Calculated properties

bare monoclinic HfO2(-111), F atom (bonded to Cl, and to Hf of the surface; F-Cl 1.85 Å, F-surface Hf 2.29 Å) of intact adsorbed ClF3, coverage 0.76 per nm²; PBEsol ΔSCF on r²SCAN+rVV10 geometries (remark: not checked against measurements; at best metastable, as a reacted form is lower; less sure, as electrons probably drifted into a level that the hole pulls down); F 1s core-level binding energy shift ΔEB referenced to F in the 1.71 Å F–Cl bond of the free ClF3 molecule -2.10 eV